Simulation summary

crystal; space group; system; theory; result
triclinic Cr₃(P₂O₇)₂; P-1; -; r2SCAN+U shifted to the HSE06 gap; "long-wavelength index of refraction 1.75; optical permittivity ε_opt 3.07; refractive index at a wavelength of 589 nm 1.78; double refraction at long wavelengths 0.027; birefringence value (Δn) at λ = 589 nm 0.032; reciprocal dispersive power 39"
Ba2RhCu3Sb4; P-4m2; 121Sb Mössbauer spectrum; r²SCAN; ⟨δ⟩ relative to InSb 0.16 mm/s
RbAlTiO4; Pna21; -; r²SCAN; "me*[001] 5.6 mₑ; electron m* (∥ a) 6.5 mₑ; me* along b 7.5 mₑ"
triclinic AgFe₂Mo₃O₁₂; P-1; -; r2SCAN+U; "average Bader volume per Ag atom 20.4 Å^3; average Bader volume per Fe atom 8.4 Å^3; average Bader volume per Mo atom 10.9 Å^3; average Bader volume per O atom 15.6 Å^3"
trigonal LaAlV₂O₈; P-3m1; -; r²SCAN; "unsigned quadrupole coupling constant (QCC) of Al 2.16 MHz; Al NQR frequency ν_NQR (highest line) 0.649 MHz; zz component of the V electric-field-gradient tensor in its principal axis system 2.63 ×10²¹ V/m²; (Vxx − Vyy)/Vzz at the V site 0.00; unsigned quadrupole coupling constant (QCC) of V 3.30 MHz; V NQR frequency ν_NQR (highest line) 0.708 MHz"
rhombohedral Co₃NiAlGe₃; R3; -; r²SCAN; "450 nm reflectance 41 %; 550 nm reflectance 47 %; 633 nm reflectance 54 %; 650 nm reflectance 53 %"
tetragonal Ba₂Ag₄Zn₃Al; P-4m2; -; r²SCAN; "width of the photon-energy range with hyperbolic dispersion 0.00 eV; mean interband ε″ (800–2500 nm) 44"
Hf4InSnN2; P-6m2; -; r²SCAN; cell volume per atom 17 Å^3/atom
monoclinic BiZnO₂I; P2₁/m; -; r2SCAN+rVV10; "effective mass mn* for electrons 4° away from the a axis 0.54 mₑ; effective mass of electrons at an angle of 4° to the normal of the ab plane 0.90 mₑ; me* along b 1.1 mₑ"
hexagonal BN; P-6m2; -; r2SCAN+rVV10; "electron density-of-states effective mass 4.1 mₑ; effective conduction band density of states (300 K) 2.1e+20 cm^-3; E_CB2 − E_CB1 0.64 eV; hole effective mass mh* 1.9 mₑ; valence band DOS mass 7.3 mₑ; valence band effective density of states Nv at room temperature 4.9e+20 cm^-3"
monoclinic LiCaMgSiN₃; C2/m; -; r²SCAN; "stiffness matrix element C11 225 GPa; stiffness matrix element C12 68.6 GPa; stiffness matrix element C13 53.6 GPa; stiffness matrix element C22 187 GPa; stiffness matrix element C23 48.5 GPa; stiffness matrix element C33 248 GPa"
monoclinic Na₂Y₃(TeO₃)₄Cl₃; C2/c; -; r²SCAN; "electron density-of-states effective mass 2.3 mₑ; effective conduction band density of states (300 K) 8.8e+19 cm^-3; E_CB2 − E_CB1 0.00 eV; hole effective mass mh* 3.4 mₑ; valence band DOS mass 5.3 mₑ; valence band effective density of states Nv at room temperature 3.1e+20 cm^-3"
tetragonal BiMgPtO₆; P4₂nm; -; r²SCAN; formation energy per atom -1.2 eV atom⁻¹
rhombohedral LiMo₆S₈; R-3; -; r²SCAN; g(EF) 0.52 per eV per atom
trigonal Sr₃ScRu₂O₉; P-3m1; -; r²SCAN; net magnetic moment μ 0.0 μ_B/atom
cubic HfFe₄Au; F-43m; -; r²SCAN; "Drude plasma frequency 3.36 eV; rms Fermi velocity ⟨v_F²⟩^(1/2) 3.98 ×10⁵ m/s; product of electrical resistivity ρ and carrier mean free path λ 20.7 ×10⁻¹⁶ Ω m²; spin polarisation of the current 72 %"